| formula | case | theory | remark | defect charge q for the Fermi level at that of the electrode [e] | number of electrons donated to the metal gate by the defect, Bader partitioning | net atomic charge of N from Bader analysis [e] | shortest bond distance from the N atom, to a neighboring Hf [Å] |
|---|---|---|---|---|---|---|---|
| N substituting for O in a stack of amorphous HfO2 sandwiched between TiN(001) electrodes, with 5.2 nm⁻² of excess O | interface #1, 4.7 Å from the electrode's outermost atomic layer, in amorphous HfO2, CN = 3 (Hf), 8.6×10¹³/cm² | DFT-r2SCAN | one site in one model | -1 | -0.30 | -1.74 | 2.08 |